According to PBEsol, trigonal Fe7Co2 (space group P-3m1, no. 164) has a density of states within about 0.2 eV of the Fermi energy of 0.642 states/eV per atom, a DOS spin polarization near E_F of 13.31 %, a highest spin moment of any atom of 2.539 μ_B, an E_MAE (easy axis > 0) of -0.002 meV per atom, a magnetocrystalline anisotropy energy density (positive for an easy axis) of -0.027 MJ/m³ and an orbital magnetic moment of the most magnetic element of 0.048 μ_B.
According to PBEsol, tetragonal Nb8Ru3Zn (space group P4/mmm, no. 123) has a bulk modulus of 214 GPa.
According to r2SCAN, rhombohedral Ge2Sn9C5 (space group R3m, no. 160) has a volume per atom of 20 Å^3/atom.
At the PBEsol level, anti-B-sesquioxide-type magnesium nitride shows a volume per atom of 12 Å^3/atom.
According to PBEsol, cubic La2AgGa (space group Fm-3m, no. 225) has a volume per atom of 26 Å^3/atom.
According to HSE03, monoclinic NbW2Mo8 (space group C2/m, no. 12) (-1.6% equibiaxial strain in (010)) has a density of states within about 0.4 eV of the Fermi energy of 0.430 states/eV per atom, a strain energy per atom of 15.18 meV per atom and an average in-plane normal stress (+ tensile, − compressive) of -9.900 GPa.
At the TPSS level, tetragonal MgZnCu2N (space group P4/mmm, no. 123) shows a volume per atom of 14 Å^3/atom.
According to r2SCAN, tetragonal CrNi6Bi (space group P4/mmm, no. 123) has a volume per atom of 12 Å^3/atom.